DFT results

At the rev-vdW-DF2 level, CH₃CH₂CH₃ on Si-terminated RhSi(011) in the MnP structure, indexed with b < a < c (remark: this method missed its lab check on binding energies) shows a G_ads (harmonic), 10 Pa, 200 °C of 0.70 eV, a G_ads (harmonic), 10 Pa, 300 °C of 0.91 eV and a G_ads (harmonic), 10 Pa, 400 °C of 1.12 eV. At the ωB97X-D3(BJ) level, gaseous MoHF4⁻ (triplet, anion of: tetrafluorohydridomolybdenum) shows a molybdenum–hydrogen distance of 1.660 Å, a center-to-ligand Mo-F separation of 1.927 Å, a F-Mo-F bond angle (min.) of 89 deg, a max. bond angle F-Mo-F of 169 deg, a minimum bond angle θ(F–Mo–H) of 95 deg and a ∠(F–Mo–H)_max of 96 deg. According to HSE06, Ga on Si's site next to interstitial C in diamond cubic Si in Fd-3m (net spin 1 μB at charge 0 and 0 μB at charge -1, in a metastable form at charge -1) has a mass-weighted atomic displacement between the relaxed 0 and -1 charge states of 0.78 amu^½ Å and a largest shift in atomic position between the relaxed 0 and -1 charge states of 0.04 Å. According to r2SCAN+rVV10, wurtzite AlN ((0001) film at -2% biaxial strain) (remark: this method missed its lab check) has an ε∞ (E ⊥ c) of 4.14 and a high-frequency relative permittivity ε∞ along c of 4.38.